Computed values

Crystal, Space group, Case, Theory, Density of states within about 0.4 eV of the Fermi level [states/eV per atom]
BaPtAl6, P4/mmm, "neutral Al interstitial, 32-atom cell", GGA-PBEsol, 0.315